Simulation summary

YRhZn, thin (10-10)-oriented layer, about 12 Å thick, orientation given in the ordered crystal's axes, with iridium in place of the outermost rhodium
functional: DFT-r2SCAN
work function φ: 3.0 eV

tetragonal Mg2Sc2Pd3Pt9 (space group I4/mmm, No. 139)
functional: DFT (LDA)
remark: doubtful: it includes the strain energy of another functional's geometry
E_form: -0.8 eV/atom

tetragonal SrTiO3 (space group I4/mcm), Na substituting for Ti, 1 in 8
functional: PBEsol+U
remark: doubtful: the moment doesn't fit the electron count, so bands are partly filled on this k-mesh
cell spin magnetic moment: 1.535 Bohr magnetons
maximum site-projected spin moment: 0.188 Bohr magnetons

trigonal H2CoO2 (space group P-3m1, No. 164), 2D form, 2L
functional: r²SCAN+rVV10
electronic DOS in a window of about ±0.2 eV centered on the Fermi energy: 1.001 states/eV per atom
spin polarization ratio near the Fermi energy: -100 %
maximum site-projected spin moment: 2.707 Bohr magnetons